Simulation summary

PBEsol run on Fe₂Co₃Cu₃ [P4mm] finished: density of states N(E) averaged over approximately EF ± 0.4 eV = 0.863 states/eV per atom, spin polarization near the Fermi level = -48.28 %, largest local spin magnetic moment μ_spin = 2.627 Bohr magnetons
PBEsol run on Nb2CS2, P substituting for S in a sheet, 12.5% P finished: density of states N(E) averaged over approximately EF ± 0.4 eV = 0.282 states/eV per atom